Calculated properties

Crystal	Symmetry	Case	Functional	Calculated lowest direct bandgap [eV]	experiment
wurtzite AlN	P63mc	-2.4% biaxial strain in the (11-20) plane	HSE06	5.802	unstrained AlN (wurtzite, P63mc): band gap 6.2 eV (300 K, direct)
Y6MoO12	R-3	-3% uniaxial strain along [11-20]	HSE06	3.714	-